Computed values

- non-crystalline InGaZnO₄, O atom (neighbours Ga at 1.85 Å (which has 4 O), Zn at 1.95 Å (4 O), Zn at 2.09 Å (4 O); H at 1.96 Å; 1.96 Å from the defect) at interstitial H (charge 0; as H on metal; nearest metals Zn at 1.7 Å, Ga at 2.4 Å, In at 2.7 Å, Zn at 2.8 Å and Ga at 2.9 Å): HSE06 on r2SCAN geometries (remark: a learned potential made the glass; the structure isn't a minimum in HSE06; this form is never the stable one in HSE06) ¹⁷O a_iso -64.0 MHz, principal ¹⁷O HFCC (smallest in magnitude) -42.0 MHz, intermediate-magnitude ¹⁷O A-tensor principal component -42.0 MHz, oxygen-17 principal hyperfine parameter A of largest magnitude -110 MHz
- hydroxylated monoclinic ZrO₂(1̄11) facet bearing 4.5 bridging OH groups per square nanometer, HfCl4 adsorbed on a full inhibitor layer of trimethoxy(propyl)silane (bound by Si(nPr)(OMe)3 + H* → SiC5H13O2* + CH4O; 2.3 per nm²), surface cell area 1.33 nm²: r2SCAN+rVV10 shortest Hf–H distance between the molecule and an inhibitor (Hf in the molecule, H in the inhibitor) 3.15 angstrom, height of the precursor's Hf relative to the undisturbed layer's topmost non-H atom 2.0 angstrom, Q_Bader(adsorbate) 0.00 e